Simulation summary

Task: estimate the ωB97M-V with measured sublimation enthalpies result for the reaction MoOCl4(g) + 2 CH3OH(g) → Mo(s) + 2 HCHO(g) + 1/2 O2(g) + 4 HCl(g) (remark: this method missed its lab check).
Answer: ΔHr at 298 K 3.21 eV

Task: estimate the ωB97M-V with measured sublimation enthalpies result for the reaction Ru(C2H5)Cp(CO)2(g) → Ru(s) + 3/2 C2H4(g) + 2 C2H2(g) + 2 CO(g) (remark: this method missed its lab check).
Answer: ΔHr at 298 K 5.24 eV

Q: What does ωB97M-V with measured sublimation enthalpies give for the reaction Rh(EtCp)(cod)(g) + 81/4 O2(g) → Rh(s) + 15 CO2(g) + 21/2 H2O(g) (cod: 1,5-cyclooctadiene) (remark: this method missed its lab check)?
A: The ΔHr at 298 K is -87.37 eV.

Q: What does ωB97M-V with measured sublimation enthalpies give for the reaction IrCl(CO)3(g) → Ir(s) + 1/2 Cl2(g) + 3 CO(g) (remark: this method missed its lab check)?
A: The ΔHr at 298 K is 2.01 eV.